DFT results

Calculations on trigonal TaZr₂HfN₄ (P3m1) with DFT-LDA yield a density of states within about 0.2 eV of the Fermi level of 0.337 states/eV per atom. With WC, we obtain for trigonal Li₂CaAs₂ (P3̄m1) (constrained to the CaCu₂As₂ lattice) a density of states within about 0.2 eV of the Fermi level of 0.752 states/eV per atom. Calculations on cubic Cu₂LiSi (Fm3̄m) (external pressure of 10 GPa) with DFT-LDA yield a density of states within about 0.2 eV of the Fermi level of 0.202 states/eV per atom and a mean Fermi velocity of 11.24 10⁵ m/s. Calculations on rhombohedral InZnF₆ (R3̄) with DFT (PBEsol) yield a density of states within about 0.2 eV of the Fermi level of 0.952 states/eV per atom, a shear modulus (Hill average) of 19.71 GPa, a Young's modulus (Hill average) of 42.70 GPa, an elastic constant C11 of 36.82 GPa, an elastic constant C12 of -9.16 GPa and an elastic constant C13 of 17.47 GPa. Calculations on tetragonal GaZn₂BaGe (I4̄m2) with LDA (VWN) yield a density of states within about 0.2 eV of the Fermi level of 0.418 states/eV per atom. With r2SCAN+D3(BJ), we obtain for Zr2S3Te (P3m1) a density of states within about 0.2 eV of the Fermi level of 0.208 states/eV per atom. With DFT-LDA, we obtain for Hf5Cr (Cmmm) (on the lattice of Ti5Cr) a density of states within about 0.2 eV of the Fermi level of 1.044 states/eV per atom. Calculations on tetragonal SnPb₂SrO (P4/mmm) (constrained to the Ba₂SrSnO lattice) with LAK (remark: doubtful) yield a density of states within about 0.2 eV of the Fermi level of 0.264 states/eV per atom. With BLYP, we obtain for tetragonal InIr₂Ta (I4/mmm) a density of states within about 0.2 eV of the Fermi level of 0.433 states/eV per atom and a mean Fermi velocity of 3.048 10⁵ m/s. With TPSS, we obtain for tetragonal SnCdGe₂P₄ (I4̄) (constrained to the CdZnGe₂P₄ lattice) a density of states within about 0.2 eV of the Fermi level of 0.543 states/eV per atom. Calculations on rhombohedral SnZr₂N (R3̄m) with rSCAN yield a density of states within about 0.2 eV of the Fermi level of 0.467 states/eV per atom and a mean Fermi velocity of 5.976 10⁵ m/s. Calculations on Pd2In3 (P-3m1) (-1.6% biaxial strain in the (0001) plane) with optB86b-vdW yield a density of states within about 0.2 eV of the Fermi level of 0.292 states/eV per atom. With HISS, we obtain for Ti2Ag4Ni2B (I4/mmm) (on the lattice of Ti2Rh4Ni2B) a density of states within about 0.2 eV of the Fermi level of 0.299 states/eV per atom, a spin polarisation near the Fermi level of 25.35 % and a largest spin moment on one atom of 1.482 μB. With rSCAN, we obtain for YPdGa2 (R-3m) a density of states within about 0.2 eV of the Fermi level of 0.419 states/eV per atom and a mean Fermi velocity of 5.912 10⁵ m/s. Calculations on tetragonal PtGdInGe₂ (I4̄m2) with DFT (r2SCAN) yield a density of states within about 0.2 eV of the Fermi level of 0.500 states/eV per atom, a spin polarisation near the Fermi level of -3.71 %, an elastic constant C11 of 152.7 GPa, an elastic constant C12 of 74.33 GPa, an elastic constant C13 of 79.76 GPa and an elastic constant C33 of 115.5 GPa. With DFT (r2SCAN), we obtain for Ta2W3Ru4 (P-3m1) (remark: doubtful) a density of states within about 0.2 eV of the Fermi level of 1.031 states/eV per atom.